First-principles data

Compound	Symmetry	Theory	Surface energy [J/m2]
(0 0 1)-oriented Ba2SrTi2O7 surface	I4/mmm	r2SCAN+rVV10	0.56